Relaxed structures from a DFT study of the reaction H2O* + O* → 2 OH* on Ir(211) precovered with 9.1 O per nm²

They can include metastable forms and reference structures, such as a clean host or a free molecule. Learned potentials proposed many of the starting structures, and made any amorphous part.

A slab (Ir72O10), relaxed in rev-vdW-DF2 with the first 36 atoms held:
82
Lattice="10.5678 0 0 -2.1136 10.3543 0 0 0 22.5" pbc="T T F"
Ir 9.511 0.863 6
Ir 7.397 2.589 6
Ir 5.284 4.314 6
Ir 3.17 6.04 6
Ir 1.057 7.766 6
Ir -1.057 9.492 6
Ir 3.523 0 6.788
Ir 1.409 1.726 6.788
Ir -0.705 3.451 6.788
Ir 7.75 5.177 6.788
Ir 5.636 6.903 6.788
Ir 3.523 8.629 6.788
Ir 5.988 0.863 7.575
Ir 3.875 2.589 7.575
Ir 1.761 4.314 7.575
Ir -0.352 6.04 7.575
Ir 8.102 7.766 7.575
Ir 5.988 9.492 7.575
Ir 0 0 8.363
Ir 8.454 1.726 8.363
Ir 6.341 3.451 8.363
Ir 4.227 5.177 8.363
Ir 2.114 6.903 8.363
Ir 0 8.629 8.363
Ir 2.466 0.863 9.151
Ir 0.352 2.589 9.151
Ir 8.806 4.314 9.151
Ir 6.693 6.04 9.151
Ir 4.579 7.766 9.151
Ir 2.466 9.492 9.151
Ir 7.045 0 9.938
Ir 4.932 1.726 9.938
Ir 2.818 3.451 9.938
Ir 0.705 5.177 9.938
Ir -1.409 6.903 9.938
Ir 7.045 8.629 9.938
Ir 9.499 0.857 10.707
Ir 7.409 2.572 10.701
Ir 5.262 4.306 10.713
Ir 3.168 6.036 10.729
Ir 1.04 7.748 10.691
Ir -1.065 9.477 10.728
Ir 5.631 6.914 11.441
Ir 1.4 1.711 11.468
Ir -0.688 3.434 11.482
Ir 7.726 5.157 11.47
Ir 3.514 8.607 11.48
Ir 1.395 10.328 11.524
Ir 6.007 0.873 12.27
Ir 3.87 2.609 12.252
Ir 1.769 4.339 12.296
Ir -0.362 6.019 12.291
Ir 8.095 7.755 12.297
Ir 5.984 9.47 12.287
Ir 8.359 1.748 13.143
Ir 6.362 3.433 13.066
Ir 2.084 6.877 13.107
Ir -0.1 8.641 13.137
Ir 8.461 10.292 13.135
Ir 4.208 5.158 13.173
Ir 2.466 0.848 13.847
Ir 8.777 4.323 13.768
Ir 6.659 6.011 13.768
Ir 0.426 2.692 13.908
Ir 4.56 7.699 13.884
Ir 2.501 9.633 13.915
O 9.766 1.242 14.491
O 1.288 8.13 14.521
Ir 6.96 0.073 14.607
Ir 5.027 1.774 14.61
Ir 2.898 3.424 14.644
Ir 7.127 8.561 14.637
Ir 0.599 5.192 14.682
Ir 9.05 6.83 14.696
O 4.969 5.938 14.919
O 1.651 1.874 15.363
O 3.7 8.848 15.37
O 2.043 4.727 15.842
O 6.253 9.938 15.754
O 4.346 2.91 15.919
O -0.309 6.154 16.06
O 8.106 7.799 16.099
